DFT results

## BaO₈Sr₃ (space group Pmm2)
AM05 results
remark: doubtful: it includes the strain energy of another functional's geometry
mixing enthalpy with respect to Pnma SrO₂ and Pnma BaO₂: 18.47 meV/atom